MgScGaO4 [R3m], (11-20) surface, 8.3 Å film by GGA-PBE → electron affinity χ 2.72 eV
InGaSe2 [Cm], sheet, 1 layer by HSE06@PBE → electron affinity χ 3.88 eV
Pb4SSe3 [#123], (1 1 0)-oriented surface, 6.0 Å thick by r²SCAN+rVV10 → electron affinity χ 2.85 eV
zinc blende gallium arsenide [#216], (1 1 0)-oriented surface, 12.1 Å thick by vdW-DF-C09 → electron affinity χ 3.92 eV [measured: electron affinity = 4.07 eV (single crystal, (110) face, photoelectric threshold minus gap)]
SnSO4 [Pnma], sheet, 1 layer by rev-vdW-DF2 → electron affinity χ 3.98 eV
AlGaN2 [#29], (1 0 0)-oriented surface, 13.7 Å thick by GGA-PBE → electron affinity χ 3.55 eV
LiScTe2 [R3m], (11-20) surface, 6.9 Å film by GGA-PBE → electron affinity χ 4.14 eV
Cd2HgSSe2 [#44], (1 0 0)-oriented surface, 4.3 Å thick by r²SCAN → electron affinity χ 4.00 eV
Sn2SSe [#11], free-standing 2D crystal, layer count 1 by rev-vdW-DF2 → electron affinity χ 3.58 eV
β-tin nitride [#176], (0001)-oriented surface, 8.6 Å thick by GGA-PBE → electron affinity χ 5.50 eV
scheelite-type CaMoO4 [I41/a], (001) surface, 5.7 Å film by GGA-PBE → electron affinity χ 3.56 eV
InGa2AsSb2 [P3m1], (11-20) surface, 4.3 Å film by PBE+D3(BJ) → electron affinity χ 3.75 eV
InGaPAs [#156], (11-20)-oriented surface, 8.1 Å thick by r²SCAN → electron affinity χ 3.72 eV
orthorhombic magnesium metasilicate perovskite, (1 0 0)-oriented surface, 4.9 Å thick by GGA-PBE → electron affinity χ 2.66 eV
monoclinic gallium(III) sulfide [#9], (0 1 0)-oriented surface, 13.1 Å thick by GGA-PBEsol → electron affinity χ 4.29 eV
β-gallium selenide [#194], free-standing 2D crystal, layer count 1 by HSE06@PBE → electron affinity χ 3.42 eV [measured: GaSe (phase not stated): electron affinity = 3.35 eV]